{"formula": "clean GaN(10-10) slab", "case": "Al atom (in CH3AlCl; bonded to C and Cl, and to 2 N and Ga of the surface) of reacted AlMe2Cl (split into CH3AlCl (on Ga and N) and CH3 (on Ga)), at a coverage of 1.01/nm²", "xc": "HSE06 ΔSCF on r2SCAN+rVV10 geometries", "remark": "its lab check passed, but had no case like this; its calibration, in a metal, may not carry over; other products may be lower", "BE(Al 2p3/2) relative to E_vac of the surface prior to adsorption (single-line experimental calibration) [eV]": 78.80}
{"formula": "pristine surface of amorphous Al2O3", "case": "surface Al atom (bonded to 3 O, and to Cl of the adsorbate; 0.1 Å below the adsorbate-free surface's top heavy atom) beside reacted SiH2Cl2 (split into ClH2Si (on O) and Cl (on Al)), at a coverage of 0.90/nm²", "xc": "PBEsol ΔSCF on r2SCAN+rVV10 geometries", "remark": "its lab check passed, but had no case like this; one small patch, and a learned potential made the glass; its calibration, in a metal, may not carry over; other products may be lower", "BE(Al 2p3/2) relative to E_vac of the surface prior to adsorption (single-line experimental calibration) [eV]": 79.72}
{"formula": "bare β-Si3N4(0001)", "case": "Al atom (bonded to 3 N of the surface) of reacted AlEt3 (split into Al (on N) and 3 × C2H5 (on Si)), coverage 0.67 per nm²", "xc": "PBEsol ΔSCF on r2SCAN+rVV10 geometries", "remark": "its lab check passed, but had no case like this; the surface is metastable, as it has a lower form; its calibration, in a metal, may not carry over; other products may be lower", "BE(Al 2p3/2) relative to E_vac of the surface prior to adsorption (single-line experimental calibration) [eV]": 80.09}
{"formula": "Si(100)-(2×1):Br with Br–Si–Si–Br dimers", "case": "Al atom (in C2H6Al; bonded to 2 C, and to Br of the surface) of reacted AlMe3 (split into C2H6AlBr (with Br from the slab, with no bond to the surface) and CH3 (on Si)), at a coverage of 0.85/nm²", "xc": "HSE06 ΔSCF on r2SCAN+rVV10 geometries", "remark": "its lab check passed, but had no case like this; its calibration, in a metal, may not carry over; other products may be lower", "BE(Al 2p3/2) relative to E_vac of the surface prior to adsorption (single-line experimental calibration) [eV]": 79.18}
{"formula": "pristine palladium (111) substrate", "case": "Al atom (in C2H5Al; bonded to C, and to 3 Pd of the surface) of reacted AlEt3 (split into C2H5Al (on Pd) and 2 × C2H5 (on Pd)), at a coverage of 0.95/nm²", "xc": "r2SCAN ΔSCF on r2SCAN+rVV10 geometries", "remark": "its lab check passed, but had no case like this; its calibration, in a metal, may not carry over; other products may be lower", "EB(Al 2p3/2) (EF = 0, calibrated to one experimental line) [eV]": 72.22}
{"formula": "bare W(110)", "case": "Al atom (bonded to 3 Cl, and to 3 W of the surface) of intact adsorbed AlCl3, coverage 0.88 per nm²", "xc": "PBEsol ΔSCF on r2SCAN+rVV10 geometries", "remark": "its lab check passed, but had no case like this; its calibration, in a metal, may not carry over; at best metastable, as a reacted form is lower", "EB(Al 2p3/2) (EF = 0, calibrated to one experimental line) [eV]": 73.70}
{"formula": "pristine aluminum (111) substrate", "case": "surface Al atom (bonded to 6 Al, and to N of the adsorbate; 0.6 Å above the adsorbate-free surface's top heavy atom; one of 2 alike) beside intact adsorbed ZrCp(NMe2)3, at a coverage of 0.91/nm²", "xc": "r2SCAN ΔSCF on r2SCAN+rVV10 geometries", "remark": "its lab check passed, but had no case like this; partly dissociated, with a bond stretched by over 18%", "EB(Al 2p3/2) (EF = 0, calibrated to one experimental line) [eV]": 72.92, "EB(Al 2p3/2) − EB(substrate Al 2p3/2) [eV]": 0.27, "ΔBE_initial(Al 2p3/2) vs. substrate peak [eV]": 0.22, "relaxation contribution to the Al 2p3/2 chemical shift with respect to the substrate peak [eV]": 0.05}
{"formula": "clean AlN(10-10) slab", "case": "surface Al atom (bonded to 3 N, and to F of the adsorbate; 0.1 Å above the adsorbate-free surface's top heavy atom; one of 2 alike) beside intact adsorbed BF3, at a coverage of 1.08/nm²", "xc": "HSE06 ΔSCF on r2SCAN+rVV10 geometries", "remark": "its lab check passed, but had no case like this; its calibration, in a metal, may not carry over; at best metastable, as a reacted form is lower; a bond of the surface opens", "BE(Al 2p3/2) relative to E_vac of the surface prior to adsorption (single-line experimental calibration) [eV]": 78.16}
{"formula": "(0001) face of hexagonal-phase La2O3 after hydroxylation, with OH at an areal density of 10.0 nm⁻²", "case": "Al atom (in C2H5Al; bonded to C, and to 3 O of the surface) of the adsorbed product of the step O-H* + O-AlEt2* → (O)2AlEt* + C2H6 (earlier: AlEt3 monomer binds at O-H and loses Et as C2H6), at a coverage of 0.83/nm²", "xc": "PBEsol ΔSCF on r2SCAN+rVV10 geometries", "remark": "its lab check passed, but had no case like this; one of several forms of this termination; the surface is metastable, as it has a lower form; its calibration, in a metal, may not carry over; the product may have lower forms; a little less sure, as it converged slowly", "BE(Al 2p3/2) relative to E_vac of the surface prior to adsorption (single-line experimental calibration) [eV]": 76.02}
{"formula": "amorphous SiO2 with 4.1 F per nm²", "case": "Al atom (bonded to 2 C and Cl, and to F of the surface) of intact adsorbed AlMe2Cl, coverage 0.69 per nm²", "xc": "PBEsol ΔSCF on r2SCAN+rVV10 geometries", "remark": "its lab check passed, but had no case like this; one small patch, and a learned potential made the glass; the surface is metastable, as it has a lower form; its calibration, in a metal, may not carry over; at best metastable, as a reacted form is lower", "BE(Al 2p3/2) relative to E_vac of the surface prior to adsorption (single-line experimental calibration) [eV]": 79.44}
{"formula": "hydroxylated anatase TiO2(001) surface (4.7 terminal OH/nm²)", "case": "Al atom (in C4H10AlO; bonded to O and C, and to 2 O of the surface) of the adsorbed product of the step O-H* + AlMe2(OiPr) → O-AlMe(OiPr)* + CH4, at a coverage of 0.78/nm²", "xc": "HSE06 ΔSCF on r2SCAN+rVV10 geometries", "remark": "its lab check passed, but had no case like this; the real surface's full reconstruction is left out; its calibration, in a metal, may not carry over; the product may have lower forms", "BE(Al 2p3/2) relative to E_vac of the surface prior to adsorption (single-line experimental calibration) [eV]": 78.74}
{"formula": "pristine p(2×2)-reconstructed Ge(100) with buckled dimers", "case": "Al atom (in CH3Al; bonded to C, and to 3 Ge of the surface) of the adsorbed product of the step AlMe2* → AlMe* + Me* (earlier: AlMe3 monomer dissociates at its bond to Me), at a coverage of 0.78/nm²", "xc": "r2SCAN ΔSCF on r2SCAN+rVV10 geometries", "remark": "its lab check passed, but had no case like this; its calibration, in a metal, may not carry over; the product may have lower forms", "BE(Al 2p3/2) relative to E_vac of the surface prior to adsorption (single-line experimental calibration) [eV]": 77.84}
{"formula": "Ru(0001), with a full layer of H in fcc hollows", "case": "Al atom (bonded to 3 H and N, and to 3 Ru of the surface) of intact adsorbed AlH3(NMe3), coverage 0.99 per nm²", "xc": "RPBE ΔSCF on r2SCAN+rVV10 geometries", "remark": "its lab check passed, but had no case like this; its calibration, in a metal, may not carry over", "EB(Al 2p3/2) (EF = 0, calibrated to one experimental line) [eV]": 73.16}
{"formula": "clean GaAs(110) slab", "case": "Al atom (in C2H6Al; bonded to 2 C, and to 2 As of the surface) of the adsorbed product of the step AlMe3 → AlMe2* + Me*, at a coverage of 0.74/nm²", "xc": "r2SCAN ΔSCF on r2SCAN+rVV10 geometries", "remark": "its lab check passed, but had no case like this; its calibration, in a metal, may not carry over; the product may have lower forms", "BE(Al 2p3/2) relative to E_vac of the surface prior to adsorption (single-line experimental calibration) [eV]": 78.01}